With MS2, we obtain for FeMo2 (P-3m1) (P-3m1 order with 42% unlike pairs) a magnetization M of 0.74 μB per atom.